{"formula": "Ba1 Ca1 Mg2 Si2", "sg": "P3̄m1", "case": "temperature: 300 K", "xc": "r²SCAN", "median v_g of heat-carrying phonons along the direction of lowest κ [km/s]": 2.3, "κ-weighted median phonon lifetime for transport along the least conductive direction [ps]": 14}
{"formula": "Al1 Au1 Te1", "sg": "C2/m", "case": "temperature: 600 K", "xc": "r²SCAN+rVV10", "median v_g of heat-carrying phonons along the direction of lowest κ [km/s]": 0.86, "κ-weighted median phonon lifetime for transport along the least conductive direction [ps]": 13}
{"formula": "Al2 Ca2 Se5", "sg": "P3̄m1", "case": "temperature: 600 K", "xc": "r²SCAN+rVV10", "median v_g of heat-carrying phonons along the κ_max direction [km/s]": 1.7, "median τ of heat-carrying phonons along the κ_max direction [ps]": 7.4}
{"formula": "C3 N6 Sm2", "sg": "C2/m", "case": "temperature: 300 K", "xc": "r²SCAN", "median v_g of heat-carrying phonons along the direction of lowest κ [km/s]": 2.0, "κ-weighted median phonon lifetime for transport along the least conductive direction [ps]": 14}
{"formula": "Ti(PO4)F", "sg": "C2/c", "case": "at 300 K", "xc": "r²SCAN", "median v_g of heat-carrying phonons along the direction of lowest κ [km/s]": 2.0, "κ-weighted median phonon lifetime for transport along the least conductive direction [ps]": 4.5}
{"formula": "Al2 S2 Se2 Sr1", "sg": "Cccm", "case": "temperature: 300 K", "xc": "r²SCAN+rVV10", "median v_g of heat-carrying phonons along the direction of lowest κ [km/s]": 1.8, "κ-weighted median phonon lifetime for transport along the least conductive direction [ps]": 13}
{"formula": "Rb1 Sb2", "sg": "C2/m", "case": "temperature: 300 K", "xc": "r²SCAN+rVV10", "median v_g of heat-carrying phonons along the direction of lowest κ [km/s]": 0.87, "κ-weighted median phonon lifetime for transport along the least conductive direction [ps]": 7.7}
{"formula": "K2 Mg1 O6 Se2", "sg": "R3̄m", "case": "temperature: 300 K", "xc": "r²SCAN", "median v_g of heat-carrying phonons along the direction of lowest κ [km/s]": 2.1, "κ-weighted median phonon lifetime for transport along the least conductive direction [ps]": 3.4}
{"formula": "La2GeI2", "sg": "R-3m", "case": "at 300 K", "xc": "r²SCAN+rVV10", "median v_g of heat-carrying phonons along the direction of lowest κ [km/s]": 0.76, "κ-weighted median phonon lifetime for transport along the least conductive direction [ps]": 60}
{"formula": "Al5 N3 O3", "sg": "Pmm2", "case": "temperature: 300 K", "xc": "r²SCAN", "median v_g of heat-carrying phonons along the direction of lowest κ [km/s]": 2.7, "κ-weighted median phonon lifetime for transport along the least conductive direction [ps]": 30}
{"formula": "alpha-LiGaO2", "sg": "R-3m", "case": "at 300 K", "xc": "r²SCAN", "median v_g of heat-carrying phonons along the κ_max direction [km/s]": 3.5, "median τ of heat-carrying phonons along the κ_max direction [ps]": 3.2}
{"formula": "beta-MgCl₂", "case": "temperature: 300 K", "xc": "r²SCAN+rVV10", "median v_g of heat-carrying phonons along the direction of lowest κ [km/s]": 1.8, "κ-weighted median phonon lifetime for transport along the least conductive direction [ps]": 17}
{"formula": "Al2 As2 Cs2 O9", "sg": "P1̄", "case": "temperature: 300 K", "xc": "r²SCAN", "median v_g of heat-carrying phonons along the κ_max direction [km/s]": 1.5, "median τ of heat-carrying phonons along the κ_max direction [ps]": 2.7}
{"formula": "Se5 Te1", "sg": "C2", "case": "temperature: 300 K", "xc": "r²SCAN+rVV10", "median v_g of heat-carrying phonons along the direction of lowest κ [km/s]": 0.99, "κ-weighted median phonon lifetime for transport along the least conductive direction [ps]": 7.9}
{"formula": "Be2 Ca1 N2", "sg": "I4/mcm", "case": "temperature: 300 K", "xc": "r²SCAN", "median v_g of heat-carrying phonons along the κ_max direction [km/s]": 4.8, "median τ of heat-carrying phonons along the κ_max direction [ps]": 2.9}
{"formula": "As1 O2", "sg": "Pnma", "case": "temperature: 300 K", "xc": "r²SCAN+rVV10", "median v_g of heat-carrying phonons along the κ_max direction [km/s]": 2.1, "median τ of heat-carrying phonons along the κ_max direction [ps]": 2.7}